Calculated properties

| Formula | Space group | System | Method | Result |
|---|---|---|---|---|
| AuAg2In | P4/mmm, no. 123 | neutral Ne at an interstitial site, 32-atom host supercell, chemical potentials taken from the elemental phases | PET-OMat-S (machine-learned potential) | defect formation energy 2.7 eV |
| TaPt5 | - | (110)-oriented film, around 14 Å thick, {311} surface in the parent cubic setting, substitutional Rh on the outermost Pt sites | HISS | mean density of states in a window of roughly ±0.2 eV centred on EF 0.456 states/eV per atom |